DFT results

1. CsRbTl2Bi4O8 in C2, No. 5: GGA-PBE mean electron effective mass 0.70 electron masses